DFT results

Compound; Space group; System; Method; Remark; Result
reaction Al(acac)Cl2* → AlCl2* + acac* on Al-terminated θ-CuAl2(001); -; acac: acetylacetonate; RPBE//rev-vdW-DF2; "this method puts whole depositions too far uphill; an adsorbate has partly split; the surface itself rearranges"; surface reaction energy ΔE, each adsorbate in its own cell 0.18 eV
one adsorbed Rh atom at an A-type step (square microfacet) of Rh(111) with an alternating Rh–Bi step edge; -; -; transition-state theory on r2SCAN+rVV10 with PBEsol's prefactor; "this method missed its lab check on barriers; the adatom is metastable, as it's lower once it enters or rearranges the surface; the slab's magnetism may be an artefact; the added element's arrangement is assumed"; "terrace diffusion hop rate per path at 25 °C 1.7e+10 s⁻¹; terrace diffusion hop rate per path at 100 °C 4.4e+10 s⁻¹"
fluorinated (111)-oriented bixbyite In2O3 surface with 3.4 × 10¹⁴ bridging F atoms/cm²; -; etch step *InF2 + *O + HF(g) + HF(g) → *InF2-F + *O-H + HF(g) (HF splitting its H-F bond over InF2 and O, with a second HF as the proton's relay), cell area 1.78 nm²; HSE06-D3(BJ)//r2SCAN+rVV10; -; "calculated electronic band gap of the thin slab prior to the step, with surface states included 2.70 eV; HOMO level of the slab before the etch step (E_vac = 0) -7.98 eV; energy of the lowest unoccupied state of the initial slab, referenced to vacuum -5.27 eV; calculated electronic band gap of the thin slab model at the end of the step, including surface states, with any evolved gas removed 2.72 eV; top of the slab's occupied states relative to vacuum at the end of the step, with any evolved gas removed -8.18 eV; position of the slab's lowest empty electronic level after the step and loss of any gaseous product (vacuum level set to zero) -5.46 eV"
interstitial H in amorphous In-Ga-Zn oxide (In:Ga:Zn = 10:1:1); -; charge +1, as a hydroxyl whose O is bonded to Zn at 2.00 Å, In at 2.24 Å, In at 2.32 Å, with the next O 1.79 Å from H; r²SCAN; "a learned potential made the glass; this method's wavenumbers just missed their lab check"; "calculated harmonic O-H stretch frequency 3203 cm⁻¹; interatomic distance of the O–H bond 0.990 Å; Bader atomic charge of H 0.62 e"
O vacancy in low-density a-InGaZnO4 (density 5.53 g/cm³); -; structure 3, 168 atoms per cell; DD-PBE0; "a learned potential made the glass; not checked against measurements; corrected for the glass's own relaxation"; effective long-range hopping barrier with the deepest site as energy zero, charge +2 1.39 eV
gaseous CrF4; -; name: chromium tetrafluoride; ωB97M-V//ωB97X-D3(BJ); -; 2S+1 (ground state) 3
monoclinic HfO2; -; substitutional Ti impurity at the Hf site, total spin moment of 1 μB in the -1 charge state and 2 μB in the -2 charge state; HSE06; -; "mass-weighted atomic displacement between the relaxed -1 and -2 charge states 1.44 amu^½ Å; peak atomic displacement for the -1/-2 charge-state pair 0.12 Å"
β-Si3N4; P63/m; Al on Si's site next to C on Si's site, charge 0, spin 1/2, about C1 symmetry, nucleus: Al with 4 N at 1.81 to 1.93 Å, part of the defect, 3.33 Å from the atom with the most spin; DD-PBE0 on HSE06 geometries; -; "²⁷Al nuclear quadrupole coupling constant (NQCC) 5.64 MHz; atomic spin population (Voronoi partitioning) -0.001 electrons"
diamond cubic Si; Fd-3m; interstitial Y, charge +1, spin 1, about C3v symmetry, nucleus: Si with 4 Si at 2.34 to 2.54 Å and 1 Y at 2.82 Å, 2.82 Å from the atom with the most spin, mean of 3 alike; r2SCAN on HSE06 geometries; the ground state is unsure; atomic spin population (Voronoi partitioning) 0.078 electrons
adsorbate-free Mo(110) surface; -; ordered monolayer of the phosphonic acid C18H39O3P (R-PO(OH)2 → RPO3H* + ½ H2, R = octadecyl), molecular coverage 4.77 nm⁻², 1 per periodic cell; BEEF-vdW on rev-vdW-DF2 geometries; "this kind of calculation missed its lab check; such changes were mostly too negative"; coating-induced work function change -2.57 eV
(Al, F)-codoped ZrO2 in the antipolar Pbca structure (6.25% cation and 3.12% anion substitution, respectively); -; zero external stress, random alloy modelled by one Zr30Al2O62F2 SQS; r²SCAN; not checked against measurements; energy relative to the polar orthorhombic Pca2_1 phase 11.3 meV per formula unit
saddle-point configuration for an inward N hop at the Si-terminated NiSi2(111) surface; -; N coverage 2.0 atoms/nm², between the most stable surface site and the most stable subsurface site up to 2.58 Å deep; rev-vdW-DF2; -; "maximum atomic displacement d_max in the host 0.57 Å; lattice distortion energy of the host 1.78 eV"
one H atom captured in an O vacancy in a-InGaZnO_x (In:Ga:Zn = 1:1:4); -; -; HSE06 (relaxed in HSE06); "a learned potential made the glass; not checked against measurements; the RPA puts such levels lower in energy; some of its traps are shallow in r2SCAN, and may ionise in a larger cell"; "site-to-site standard deviation of the +1/-1 thermodynamic transition level 0.20 eV; σ of ε(+1/-1) over sites, after any downhill hop at each charge 0.18 eV"
the reaction H2* → 2 H* on Ir(111); -; -; r2SCAN+rVV10//rev-vdW-DF2; "the same calculation in rev-vdW-DF2 missed its lab check; a stray imaginary mode, so a lower structure may lie near; the saddle is mainly another motion than the bond's breaking"; "activation barrier relative to the adsorbed reactant 0.00 eV; saddle-point energy with respect to the gaseous reactant -0.06 eV"
dissociative attachment process e + CoH2Cl → Cl⁻ + CoH2 in the gas phase; -; -; r2SCAN-D4//ωB97X-D3(BJ); "not checked against measurements; a ground state's spin is unsure; a species has a lower, rearranged form"; reaction threshold energy from thermochemistry at 0 K -0.71 eV
an isolated pair of neutral Ga and Sr atoms; -; lowest electronic state found; scalar-relativistic r2SCAN; -; "highest occupied molecular orbital (HOMO) energy at r = 0.6 Å -3.85 eV; highest occupied molecular orbital (HOMO) energy at r = 0.7 Å -3.11 eV; highest occupied molecular orbital (HOMO) energy at r = 0.8 Å -2.66 eV; highest occupied molecular orbital (HOMO) energy at r = 0.9 Å -2.84 eV; highest occupied molecular orbital (HOMO) energy at r = 1 Å -2.87 eV; highest occupied molecular orbital (HOMO) energy at r = 1.1 Å -2.88 eV"